Simulation summary

Compound & Space group & Functional & Remark & Enthalpy of mixing ΔH_mix from the F-43m end members CsKAgBiBr₆ and CsKAgBiI₆ [meV/atom] \\
\hline
BiAgKCsI₂Br₄ & I-4m2 & PBEsol+D3 & doubtful: it includes the strain energy of another functional's geometry & 9.525 \\
CsKAgBiI5Br & Imm2 & PET-OMAD-S (machine-learned potential) & doubtful: the cell and its end members may not have kept one structure & -0.076 \\